r²SCAN predicts that trigonal Li4Zn2F9 in P-3c1 has a Zn 3d partial density of states at the Fermi level per eV per Zn atom of 1.15 and a F 2p partial density of states at the Fermi level per eV per F atom of 0.68.
r²SCAN predicts that tetragonal BaMg2Au2 in I4/mmm has a formation energy from the elements of -0.65 eV per atom.
r2SCAN+rVV10 gives La3MgGaSe7 in P63 a magnitude of C_Q(Mg) of 0.182 MHz, a position of the highest-frequency peak in the magnesium NQR spectrum of 0.055 MHz, a Ga-site V_zz of 0.088 ×10²¹ V/m², a gallium electric field gradient (EFG) asymmetry parameter of 0.00, a magnitude of C_Q(Ga) of 0.363 MHz and a position of the highest-frequency peak in the gallium NQR spectrum of 0.182 MHz.
r²SCAN predicts that rhombohedral K2TlGaF6 in R-3 has a VB1–VB2 splitting of 1.51 eV.
r2SCAN+rVV10 predicts that the 99Ru Mössbauer spectrum of C12H8Br2N2O2Ru in Pc has a Ru isomer shift δ (vs. Ru metal) of -0.17 mm/s, a Ru Mössbauer quadrupole coupling constant e²qQ of 0.96 mm/s, a Ru-site V_zz of 12.4 ×10²¹ V/m² and a ruthenium electric field gradient (EFG) asymmetry parameter of 0.15.
r2SCAN+U predicts that rhombohedral FeSb3(PO4)6 in R3 has a rigidity modulus of 48.6 GPa, an elastic modulus of 119 GPa, a Poisson's ratio of 0.22, a ρ_calc of 3.69 g/cm^3, a bulk modulus B of 70.4 GPa and a universal anisotropy index A^U of 0.48.
r²SCAN predicts that trigonal Cs2Pb2Ti2O7 in P-3m1 has a m_e* (DOS) of 1.3 m_0, an electron effective density of states (Nc) at room temperature of 3.7e+19 per cm³, an energy separation between the two lowest conduction bands of 0.51 eV, an effective mass of a hole (m*_h) of 3.1 m_0, a m_h* (DOS) of 2.4 m_0 and a valence band effective density of states N_v at room temperature of 9.4e+19 per cm³.
r²SCAN predicts that orthorhombic YPtIn2 in Cmcm has a spectral width of the hyperbolic regime of 0.00 eV and an average interband contribution to Im(ε) in the 800–2500 nm range of 27.